Simulation summary

compound & space group & system & theory & calculated band gap [eV] & experiment \\
\hline
2H-CuGaO2 & - & - & HSE06 & 2.45 & CuGaO2 (delafossite): optical gap 3.6 eV (direct absorption edge) \\
Cu3AsSe4 & P-43m & -3% uniaxial strain along [001] & r2SCAN & 0.00 & unstrained Cu3AsSe4 (I-42m): band gap 0.88 eV (298 K) \\
magnesium cadmium mercury sulfide (MgCdHg2S4) & Pmm2 & - & B3LYP & 1.94 & - \\
Hf5C4O & R-3m & - & HSE12 & 0.00 & - \\
BaSeF6 & C2 & on the lattice of BaSF6 & HSE06 & 6.11 & - \\
Ga2Al3B3As8 & P-6m2 & - & HSEsol & 0.00 & - \\
Ni2InSn3 & Pn-3m & - & r2SCAN+rVV10 & 0.00 & - \\
SrSiS3 & Pm-3m & - & r2SCAN & 0.00 & - \\